Q: What does MACE-MPA-0 (machine-learned potential) give for monoclinic NaLiO4 (space group P2/m)?
A: The G_H is 15.68 GPa and the VRH Young's modulus is 42.07 GPa.

Task: estimate the PET-OMat-S+D3(BJ) (machine-learned potential) result for a neutral Te vacancy in Mo2Se3Te (space group P3m1) (24-atom cell, from the pure elements).
Answer: defect formation energy 2.57 eV

Q: What does DFT (PBE) give for bismuth at the lead position in rhombohedral PbGeSTe (space group R3m) (site fraction 1/7) (remark: doubtful: it includes the strain energy of another functional's geometry)?
A: The ΔE_sub is 1.17 eV.

Task: estimate the DFT (r2SCAN) result for a neutral tantalum-on-tungsten antisite defect in orthorhombic W2Ta3 (space group Fmmm) (periodic cell with 35 atoms).
Answer: mean outward NN displacement Δr around the defect 0.013 Å and maximum atomic displacement in the host lattice 0.036 Å

Q: What does PET-OMAD-S+D3(BJ) (machine-learned potential) give for rhombohedral InGaSSe (space group R3m)?
A: The second-order elastic constant C44 is 11.71 GPa.

Task: estimate the DFT (PBE) result for a neutral oxygen-site vacancy in orthorhombic zinc oxide (space group Immm) ((110)-oriented, in-plane biaxial strain of -1%, supercell size 32 atoms).
Answer: mean outward NN displacement Δr around the defect -0.065 Å and maximum atomic displacement in the host lattice 0.071 Å

Task: estimate the PBE+D3(BJ) result for silicon at a substitutional site in a sheet of carbon (site fraction 1/32) (remark: doubtful).
Answer: electron affinity χ 4.41 eV

Q: What does r2SCAN+D3(BJ) give for a neutral zirconium-on-hafnium antisite defect in trigonal HfZrSe2Te2 (space group P-3m1) (supercell size: 24 atoms, reference: pure elements)?
A: The defect formation energy is -0.20 eV.